| formula | symmetry | case | theory | remark | result |
|---|---|---|---|---|---|
| HfO2 | Pca21 | Mg on Hf's site next to a vacancy of O, charge +1, spin 1/2, on the O site with 3 Hf at a mean 2.10 Å, about C1 symmetry, nucleus: Mg with 6 O at 2.05 to 2.27 Å, part of the defect, 2.24 Å from the atom with the most spin | HSE06 | this charge is never the stable one; the electron may be partly the host's own; the isotropic part lacks core polarization | isotropic ²⁵Mg hyperfine coupling a 1.57 MHz; axial ²⁵Mg hyperfine coupling b (A∥ = a + 2b) -0.27 MHz |
| alpha-cristobalite SiO₂ (101) surface carrying 4.9 × 10¹⁴ single silanols/cm² | - | band of the bend of OH bonded to B (mixed with the Si-O stretch of O bonded to B and Si; B-O stretch of O bonded to B and Si; the higher in wavenumber of 2 such; one mode per cell) at the reacting site before the step B-O-H* + HfCl4 → B-O-HfCl3* + HCl (earlier: BCl3 binds at O-H and loses Cl as HCl, then H2O replaces the grafted group's Cl with OH, releasing HCl (twice)), 1.6 nm² cell | r2SCAN+rVV10 | such values missed their lab check in r2SCAN+rVV10 | harmonic wavenumber 1103 cm-1; harmonic wavenumber with D in place of H 1060 cm-1 |